- theta-alumina, Si_Al-H_i complex, charge +1, spin 1/2, on the Al site with 4 O at a mean 1.77 Å, about C1 symmetry, nucleus: Al with 6 O at 1.86 to 1.99 Å, 4.0 Å from the atom with the most spin: DD-PBE0 on HSE06 geometries (remark: this charge is never the stable one) ²⁷Al quadrupolar coupling constant 3.63 MHz, Voronoi atomic spin population ρ 0.006 electrons
- wurtzite AlN (P63mc), Sc on Al's site next to Ti on Al's site, charge -1, spin 1, about Cs symmetry, nucleus: Al with 4 N at 1.85 to 1.92 Å, 3.27 Å from the atom with the most spin, mean of 2 alike: PBEsol on HSE06 geometries ²⁷Al quadrupolar coupling constant -4.36 MHz, Voronoi atomic spin population ρ 0.007 electrons